Computed values

HSE predicts that tetragonal ordered LuIn0.5Ga0.5 (P4/mmm) has a theoretical VBM–CBM gap of 0.00 eV.
GGA-PBEsol predicts that rhombohedral Li3SbS3 (R-3) (-2% biaxial strain in the (0001) plane) has a theoretical VBM–CBM gap of 1.90 eV.